First-principles data

Al2 Cu4 Ni1 (space group I4mm) was studied in PBEsol, where its energy of formation equals -0.06 eV/atom.
Within PBEsol, Al1 Pd8 (space group I4/mmm) is found to have an energy of formation of -0.31 eV/atom.
Al2 As1 B3 P4 (space group R3m) was studied in PBEsol, where its energy of formation equals -0.19 eV/atom.
Within HSE06, Ag1 Cu2 S8 Ti3 (space group R$\bar{3}$m) is found to have an energy of formation of -0.98 eV/atom.
N1 Ta1 Ti1 (space group P4/nmm) was studied in RPA@r²SCAN, where its energy of formation equals -0.82 eV/atom.
Within MS2, Cr2 Cu3 Ge1 (space group P6$_{3}$/mmc) (remark: not the ground state) is found to have an energy of formation of 0.16 eV/atom.
Within HSE06+D3(BJ), C$_{10}$H$_{6}$F$_{2}$AuI$_{4}$N$_{2}$ (space group P$\bar{1}$) is found to have an energy of formation of -0.04 eV/atom.
ordered AlP$_{0.25}$As$_{0.75}$ (space group Amm2) was studied in PET-OMAD-S (machine-learned potential), where its energy of formation equals -0.46 eV/atom.
CsKCa2As2 (space group P4mm) was studied in HSE06, where its energy of formation equals -0.95 eV/atom.
Within PBEsol, Pb3Hg2Se2Te3 (space group Immm) is found to have an energy of formation of -0.24 eV/atom.
Ga1 Mn4 Si3 Sr2 (space group Amm2) was studied in HSE06 (remark: doubtful: it includes the strain energy of another functional's geometry), where its energy of formation equals -0.05 eV/atom.
Cl6 In1 La1 (space group C2/c) was studied in MACE-MPA-0+D3(BJ) (machine-learned potential), where its energy of formation equals -1.94 eV/atom.